Simulation summary

ordered BeTe0.25Se0.75 (Pmn21); HSE06; computed bandgap energy: 3.7 eV